Calculated properties

When the second intermediate in the aqueous oxidation of the Si-As bond of Si(OH)3-AsH2 (a cluster model of arsenic-doped silicon) by H2O2 (3 further explicit waters, etchant at 1 mol/L, multistep oxidation; at this point: adduct) is calculated with B3LYP-D4/C-PCM, the Si-As distance (bond to the leaving group) is 2.399 Å.